PtGeS (P213) by optB88-vdW => cell volume per atom 17.8 Å3/atom
LiGeF3 (R3m, rhombohedral) by PET-MAD-S 1.6 (machine-learned potential) => cell volume per atom 13.4 Å3/atom
YScIn (P4/nmm) by PBEsol => density of states within about 0.2 eV of the Fermi energy 1.494 states/eV per atom, shear modulus (VRH average) 23.46 GPa, E_VRH 62.47 GPa, c11 74.82 GPa, c12 64.39 GPa, c13 40.02 GPa
Mg2HgSn (Fm-3m) by PBEsol => formation energy per atom -0.24 eV per atom